Compound; Space group; Case; Functional; Remark; Result
PbPSe3; -; two-dimensional crystal, using the PbPTe3 cell parameters; LDA; -; electron affinity 5.01 eV
R-niobia; -; +1.5% [010] uniaxial strain; PBEsol; -; "elastic strain energy 2.132 meV/atom; uniaxial stress σ (positive in tension) 3.364 GPa"
strontium copper tungstate; Fm-3m, no. 225; -; MS2; -; net spin moment 0.10 μB per atom
Sr5V3Fe2O15; P-3m1; -; PBE+U; -; mean atomic volume 12.4 Å3/atom
CrZn2Te3; Imm2, no. 44; -; r2SCAN; -; net spin moment 0.67 μB per atom
K2TaNbO6; Pmm2, no. 25; sheared by +1.2% between the [001] and [100] axes; PBE; doubtful: the cells may differ in a second way, such as a distortion that only some of them made, so their differences needn't come from the stated change; "mean nearest-neighbour distance 2.106 Å; shortest Nb–neighbor distance in the first coordination shell 1.862 Å; maximum distance from Nb to its first-shell neighbors 2.248 Å"
AuCuSb; Pmm2, no. 25; (001)-plane biaxial strain: -1%; PBEsol; -; "maximum distance from Au to its first-shell neighbors 2.971 Å; relative change in the (001) interplanar spacing 1.451 %"
MnFeCoNi5; Pmm2, no. 25; (001)-plane biaxial strain: -0.5%; PBEsol; -; "a-axis length 3.461 Å; cell length b 3.513 Å; c-axis lattice parameter 7.012 Å; mass density 9.024 g/cm3; mean nearest-neighbour distance 2.447 Å; shortest Mn–neighbor distance in the first coordination shell 2.466 Å"